DFT results

r2SCAN predicts that Cu2Zn3Y in Cmmm has a lowest zone-center optical phonon frequency (negative if imaginary) of 67.87 cm-1.

HSE03 gives RbCrF6 in R-3 (remark: doubtful) a theoretical bandgap energy of 2.62 eV.

MS-B86bl predicts that LiNaAg2I4 in I-42m has a theoretical bandgap energy of 2.81 eV.

WC gives ZnCd3O4 in P-43m (remark: without LO-TO splitting) a highest optical phonon frequency at Γ of 513 cm-1.

PBEsol predicts that Cd2ZnO3 in Cc has a mean nearest-neighbour (NN) distance of cadmium for a coordination number of 4 of 2.188 angstrom.

r2SCAN gives GaCa3O in Pm-3m a density of states within about 0.2 eV of the Fermi energy of 0.659 states/eV per atom, a direction-averaged Drude plasma frequency of 3.755 eV and a directionally averaged resistivity–mean free path product of 15.30 10⁻¹⁶ Ω m².

PBEsol gives Cd3MgS3Se in P3m1 (+1.2% biaxial strain in the (0001) plane) a V/N of 25.3 Å3/atom.

BLYP gives Al4NiPt2Rh in Cmmm (remark: doubtful: it includes the strain energy of another functional's geometry) a formation energy from the elements of -0.85 eV atom⁻¹.

SevenNet-l3i5 (machine-learned potential) predicts that Sn2Ti2Te3SSe4 in P1 (+3.6% shear strain between [010] and [001]) has a strain energy of 0.886 meV/atom and a shear stress σ_s of 0.215 GPa.

SevenNet-l3i5 (machine-learned potential) predicts that Cs2GeF2Cl4 in I4/mmm (+3% biaxial strain in the (001) plane) has a strain energy of 1.321 meV/atom and a ⟨σ_∥⟩ (tension positive) of 0.223 GPa.

r2SCAN predicts that FrK3I4 in Cmmm has a unit-cell parameter a of 10.42 angstrom, a length of lattice vector b of 14.67 angstrom, a c of 5.154 angstrom, a density of 3.574 g/cc and a mean distance to the closest neighbouring atom of 3.588 angstrom.

PBEsol gives Cs2SeN2 in R-3m an average electron effective mass of 0.99 m_0.